First-principles data

Q: What does r²SCAN give for Mn12Ge4N3 (space group No. 83)?
A: The volume is 13.2 Å³/atom.